First-principles data

When GaIrRuV (F-43m) is calculated with MACE-MPA-0 (machine-learned potential), the isotropic shear modulus μ (Hill approximation) is 78.40 GPa, the E$_{VRH}$ is 212.3 GPa, the C$_{11}$ is 287.1 GPa, the C$_{12}$ is 220.8 GPa, the C$_{44}$ is 137.8 GPa and the VRH Poisson's ratio is 0.354.
When In$_3$AlAs$_2$Bi$_2$ (P3m1) is calculated with PET-OMat-S (machine-learned potential), the isotropic shear modulus μ (Hill approximation) is 14.82 GPa, the E$_{VRH}$ is 39.36 GPa, the C$_{11}$ is 53.40 GPa, the C$_{12}$ is 28.59 GPa, the C$_{13}$ is 27.77 GPa and the C$_{33}$ is 70.82 GPa.
When InRuMg$_2$ (P6$_3$/mmc) is calculated with MACE-MPA-0 (machine-learned potential), the isotropic shear modulus μ (Hill approximation) is 26.29 GPa, the E$_{VRH}$ is 70.25 GPa, the C$_{11}$ is 130.7 GPa, the C$_{12}$ is 98.47 GPa, the C$_{13}$ is 21.34 GPa and the C$_{33}$ is 119.8 GPa.
When Ga$_5$PAs$_4$ (I-4m2) is calculated with GFN1-xTB (tight binding), the isotropic shear modulus μ (Hill approximation) is 30.76 GPa, the E$_{VRH}$ is 78.51 GPa, the C$_{11}$ is 104.2 GPa, the C$_{12}$ is 27.04 GPa, the C$_{13}$ is 43.98 GPa and the C$_{33}$ is 87.69 GPa.